First-principles data

## monoclinic ordered K0.5Rb0.5YCdAs2 (space group Cm, no. 8)
DFT (PBE) results
remark: doubtful: it includes the strain energy of another functional's geometry
energy of mixing from RbYCdAs2 and KYCdAs2 in the Cmc21 structure: 0.675 meV/atom